Calculations on the Au<sub>2</sub>RhSc (100) surface [I-4m2] (4.0 Å film) with BLYP (remark: doubtful) yield a density of states within about 0.2 eV of the Fermi level of 0.442 states/eV per atom.
With rev-vdW-DF2, we obtain for a nanosheet of Ga<sub>2</sub>SSe [R3m] (1 layer) (remark: doubtful) an electron affinity of 4.21 eV.
With PET-OMat-S+D3(BJ) (machine-learned potential), we obtain for Br<sub>2</sub>Cl<sub>3</sub>Cs<sub>2</sub>In [Fmm2] a formation energy of -1.78 eV per atom.
Calculations on a neutral Te-on-Cd antisite (site 2 of 6) in Cd6S2SeTe3 [P3m1] (36-atom cell) with B3LYP yield a calculated widest gap near the Fermi level of 1.321 eV and a calculated gap between filled and empty levels of 1.321 eV.
Calculations on nickel replacing chromium (next to 8 Cr) in Cr<sub>5</sub>V<sub>3</sub> [Im-3m] (1 in 20) with HSE06 yield a density of states within about 0.4 eV of the Fermi level of 0.555 states/eV per atom.
Calculations on the (100) surface of Ca2LaAu2 [P4/mbm] (11.8 Å film) with HISS (remark: doubtful: it includes the strain energy of another functional's geometry) yield a surface energy of 0.82 J/m².
Calculations on nitrogen replacing sulfur in CrS<sub>2</sub>Sn [P-1] (1 in 16) with PBEsol yield a density of states within about 0.4 eV of the Fermi level of 0.431 states/eV per atom, a spin polarisation near the Fermi level of 2.31 %, a net spin moment of the cell of 0.382 μB and a largest spin moment on one atom of 1.922 μB.
With PBEsol, we obtain for a neutral Ta-on-Ga antisite in TaRuCoGa [F-43m] (32-atom cell) a density of states within about 0.4 eV of the Fermi level of 0.636 states/eV per atom, a spin polarisation near the Fermi level of 24.94 %, a net spin moment of the cell of 9.291 μB and a largest spin moment on one atom of 1.031 μB.
With r2SCAN, we obtain for a (001)-cut slab of Pd<sub>8</sub>PtSn<sub>2</sub> (about 12 Å thick (on the ordered crystal's own axes), with Au for the outermost Pd) a work function of 4.78 eV.
With PBEsol, we obtain for the Co<sub>2</sub>FeNi<sub>2</sub> (10-11) surface [R-3m] (4.2 Å film) a density of states within about 0.2 eV of the Fermi level of 1.125 states/eV per atom, a spin polarisation near the Fermi level of -71.81 % and a largest spin moment on one atom of 2.732 μB.
With HSE06, we obtain for the FeSiTa (100) surface [Pnma] (6.1 Å film) a net magnetic moment of 0.88 μB per atom.
Calculations on Ca<sub>2</sub>IrRh<sub>3</sub> [R-3m] with optB88-vdW yield a density of states within about 0.4 eV of the Fermi level of 1.055 states/eV per atom.